Computed values

PET-OMAD-S (machine-learned potential) predicts that neutral nitrogen at an interstitial site in tetragonal Ca8PdAu5 in I-4 (28-site supercell, all Δμ = 0 relative to the elemental phases) has a ΔEf of -0.74 eV.